DFT results

DFT (PBEsol) predicts that layered hexagonal phase of AlN containing calcium at 8.33% and silicon at 8.33% of the cation sites, constrained to stay flat (epitaxial constraint: wurtzite-phase (0001), biaxial strain +2%, single quasirandom configuration, Al40Ca4Si4N48) (remark: not checked against measurements) has a unit-cell edge length a of 3.212 Å and a lattice constant c of 4.355 Å.
r²SCAN+rVV10 predicts that wurtzite AlN with 33.3% Sc on the cation sublattice ((0001) layer biaxially strained by -3%, one Al32Sc16N48 quasirandom cell, no configurational averaging) (remark: not checked against measurements) has a unit-cell edge length a of 3.164 Å and a lattice constant c of 5.167 Å.
r²SCAN+rVV10 predicts that wurtzite AlN with silicon substituted on 6.25% of cation sites and a compensating cation-vacancy concentration of 2.08% of cation sites ((0001) layer biaxially strained by +3%, one Al44Si3N48 quasirandom cell, no configurational averaging) (remark: not checked against measurements) has a unit-cell edge length a of 3.188 Å and a lattice constant c of 4.875 Å.
DFT (r2SCAN) predicts that BaPd5 (space group P6/mmm, #191) has a lattice parameter along the a axis of 5.544 Å and a lattice parameter c of 4.359 Å. Experimentally, it has a = 5.54, c = 4.33 Å (CaCu5 type, X-ray powder diffraction).